amorphous indium gallium zinc oxide with an atomic ratio of In:Ga:Zn = 1:1:4, O atom (bonded to 1 In and 3 Zn; 3.45 Å from the defect) at interstitial H (charge -1; as a hydroxyl; nearest metals In at 2.5 Å, Zn at 2.7 Å, Zn at 2.7 Å, Zn at 2.7 Å and Zn at 2.7 Å)
functional: r2SCAN
remark: such values missed their lab check; a learned potential made the glass; metals trap two of the electrons, and in HSE06 such forms are almost never as stable as charge +1; includes a lasting rearrangement of the glass
¹⁷O QCC (C_Q): -2.65 MHz
EFG asymmetry parameter η: 0.80